Compound & Case & Theory & Remark & ΔE (main interface site → interstitial site in bulk Si$_{0.75}$Ge$_{0.25}$) [eV] & E(interstitial at interface) − E(main interface site) [eV] & ΔE (interstitial in Si bulk minus main interface site) [eV] \\
\hline
interstitial O at the Si/Si$_{0.75}$Ge$_{0.25}$(001) interface & impurity sheet density 1.66×10¹⁴ cm⁻² & r2SCAN & the alloy is an ordered stand-in; a nearly equal site gives another shift & -0.02 & 0.00 & 0.03 \\